Calculated properties

r²SCAN+D3(BJ)-ATM+SOC run on ReWS₂Te₂ (P6̄m2) finished: D(E) averaged from about 0.2 eV below to about 0.2 eV above E_F = 0.299 states/eV per atom
DFT (PBE) run on BeGeCTe (I2₁2₁2₁) (remark: doubtful) finished: D(E) averaged from about 0.2 eV below to about 0.2 eV above E_F = 0.121 states/eV per atom
LAK run on Mo₃W₄ (Fmmm) finished: D(E) averaged from about 0.2 eV below to about 0.2 eV above E_F = 0.439 states/eV per atom
rVV10 run on NbTiCa₂O₆ (P4/mmm) finished: D(E) averaged from about 0.2 eV below to about 0.2 eV above E_F = 0.203 states/eV per atom
WC run on Fe₂LaBaO₆ (Fm3̄m), -1% uniaxial deformation along [111] finished: D(E) averaged from about 0.2 eV below to about 0.2 eV above E_F = 0.315 states/eV per atom, spin polarization P close to the Fermi level = -42.21 %, largest local magnetic moment (spin contribution) = 2.873 μB
rev-vdW-DF2 run on Pb4C3Ge (P3m1) finished: D(E) averaged from about 0.2 eV below to about 0.2 eV above E_F = 0.289 states/eV per atom
DFT (PBE) run on Nb₂CN (P3̄m1), +2% equibiaxial strain in (0001), other strain components zero finished: D(E) averaged from about 0.2 eV below to about 0.2 eV above E_F = 0.463 states/eV per atom
DFT (PBEsol) run on Zr2Ti3N5 (C2/m), +1.5% biaxial strain in the (001) plane finished: D(E) averaged from about 0.2 eV below to about 0.2 eV above E_F = 0.429 states/eV per atom